According to HSE06 on r²SCAN geometries, a Zn atom (bonded to 4 O at 1.99 to 2.09 Å) (the higher in coupling of 2 such) in In-Zn-O in the amorphous phase (In:Zn at. ratio 1:5) (non-defective cell, melt-quench realization 6) (remark: such values missed their lab check; a learned potential made the glass; the sign means little, as η is near 1) has a ⁶⁷Zn quadrupolar coupling constant C_Q of -16.4 MHz.

At the r2SCAN level, a Zn atom (bonded to 4 O; 2.57 Å from the defect) at interstitial H (charge +1; as a hydroxyl; nearest metals Zn at 2.5 Å, Zn at 2.5 Å, Zn at 2.6 Å, In at 2.7 Å and In at 3.2 Å) in amorphous In-Ga-Zn-O (In:Ga:Zn = 2:1:3) (remark: such values missed their lab check; a learned potential made the glass; includes a lasting rearrangement of the glass; the sign means little, as η is near 1) shows a ⁶⁷Zn quadrupolar coupling constant C_Q of -22.9 MHz and a ηQ of 0.90.

At the r2SCAN level, a Zn atom (bonded to 4 O; 3.47 Å from the defect) at an O vacancy holding one H (charge +1; as H on metal; the missing O was bonded to 1 Ga and 3 Zn; nearest metals Ga at 1.8 Å, Zn at 2.0 Å, Zn at 2.3 Å, Zn at 3.1 Å and Ga at 3.4 Å) in Ga-Zn-O in the amorphous phase (Ga:Zn at. ratio 1:2) (remark: such values missed their lab check; a learned potential made the glass; includes a lasting rearrangement of the glass) shows a ⁶⁷Zn quadrupolar coupling constant C_Q of 25.0 MHz and a ηQ of 0.84.

According to LAK on r²SCAN geometries, a Zn atom (bonded to 4 O; 3.07 Å from the defect) at an O vacancy holding one H (charge +1; as H on metal; the missing O was bonded to 5 Zn; nearest metals Zn at 1.9 Å, Zn at 2.3 Å, Zn at 2.3 Å, Zn at 2.4 Å and Zn at 2.7 Å) in Ga-Zn-O in the amorphous phase (Ga:Zn at. ratio 1:5) (remark: such values missed their lab check; a learned potential made the glass) has a ⁶⁷Zn quadrupolar coupling constant C_Q of 19.6 MHz.

At the r2SCAN level, a Zn atom (neighbours O at 1.94, 1.95, 2.01, 2.35 and 2.41 Å; nearest metal Zn at 3.00 Å; 2.47 Å from the defect) at interstitial H (charge +1; as a hydroxyl; nearest metals Zn at 2.4 Å, Zn at 2.5 Å, Zn at 2.5 Å, In at 2.6 Å and Zn at 2.6 Å) in In-Zn-O in the amorphous phase (In:Zn at. ratio 1:2) (remark: such values missed their lab check; a learned potential made the glass) shows a ⁶⁷Zn quadrupolar coupling constant C_Q of 38.9 MHz and a ηQ of 0.27.

At the LAK on r²SCAN geometries level, a Zn atom (neighbours O at 1.98, 2.02 and 2.03 Å; H at 1.69 Å; nearest metal Zn at 2.86 Å; 1.69 Å from the defect) at an O vacancy holding one H (charge -1; as H on metal; the missing O was bonded to 1 Ga and 3 Zn; nearest metals Zn at 1.5 Å, Ga at 1.7 Å, Zn at 2.0 Å, Zn at 2.3 Å and Ga at 3.5 Å) in amorphous In-Ga-Zn oxide (In:Ga:Zn = 1:3:6) (remark: such values missed their lab check; a learned potential made the glass; metals trap two of the electrons, and in HSE06 such forms are almost never as stable as charge +1) shows a ⁶⁷Zn quadrupolar coupling constant C_Q of 27.7 MHz and a ηQ of 0.31.

According to HSE06 on r²SCAN geometries, a Zn atom (bonded to 4 O; 3.88 Å from the defect) at an O vacancy holding one H (charge +1; as H on metal; the missing O was bonded to 3 Ga; nearest metals Ga at 1.6 Å, Ga at 1.9 Å, Ga at 2.3 Å, Ga at 3.2 Å and Ga at 3.6 Å) in amorphous Ga-Zn oxide (Ga:Zn = 5:1) (remark: such values missed their lab check; a learned potential made the glass; includes a lasting rearrangement of the glass) has a ⁶⁷Zn quadrupolar coupling constant C_Q of -24.3 MHz.

At the r2SCAN level, a Zn atom (bonded to 4 O; 3.40 Å from the defect) at interstitial H (charge -1; as a hydroxyl; nearest metals Ga at 2.5 Å, Zn at 2.6 Å, Zn at 2.6 Å, Zn at 2.9 Å and Ga at 2.9 Å) in amorphous In-Ga-Zn-O (In:Ga:Zn = 1:1:4) (remark: such values missed their lab check; a learned potential made the glass; it may ionize in a larger cell; metals trap two of the electrons, and in HSE06 such forms are almost never as stable as charge +1) shows a ⁶⁷Zn quadrupolar coupling constant C_Q of -13.5 MHz and a ηQ of 0.84.

According to r2SCAN, a Zn atom (bonded to 3 O and 1 H; to 5 O without the defect; 1.70 Å from the defect) at an O vacancy with one H 2.5 Å away (charge -1; as H on metal; the missing O was bonded to 1 In and 3 Zn; the metals nearest to the vacant site are Zn at 1.5 Å, Zn at 1.7 Å, In at 2.1 Å, Zn at 2.1 Å and Zn at 3.1 Å) in In-Zn-O in the amorphous phase (In:Zn at. ratio 1:3) (remark: such values missed their lab check; a learned potential made the glass; it may ionize in a larger cell; metals trap two of the electrons, and in HSE06 such forms are almost never as stable as charge +1) has a ⁶⁷Zn quadrupolar coupling constant C_Q of -19.5 MHz and a ηQ of 0.58.

According to HSE06 on r²SCAN geometries, a Zn atom (bonded to 4 O; 3.98 Å from the defect) at an O vacancy with one H 3.5 Å away (charge -1; as H on metal; the missing O was bonded to 2 Ga and 1 Zn; the metals nearest to the vacant site are Ga at 1.3 Å, Ga at 1.8 Å, Zn at 2.1 Å, Ga at 3.2 Å and Ga at 3.5 Å) in Ga-Zn-O in the amorphous phase (Ga:Zn at. ratio 2:1) (remark: such values missed their lab check; a learned potential made the glass; metals trap two of the electrons) has a ⁶⁷Zn quadrupolar coupling constant C_Q of 37.2 MHz.

At the HSE06 on r²SCAN geometries level, a Zn atom (neighbours O at 1.95, 1.98 and 1.99 Å; H at 1.74 Å; nearest metal Zn at 2.75 Å; 1.74 Å from the defect) at an O vacancy holding one H (charge +1; as H on metal; the missing O was bonded to 3 In and 1 Zn; nearest metals Zn at 2.0 Å, In at 2.3 Å, In at 2.4 Å, In at 2.8 Å and In at 2.8 Å) in amorphous In-Ga-Zn-O (In:Ga:Zn = 5:1:6) (remark: such values missed their lab check; a learned potential made the glass) shows a ⁶⁷Zn quadrupolar coupling constant C_Q of -18.6 MHz and a ηQ of 0.87.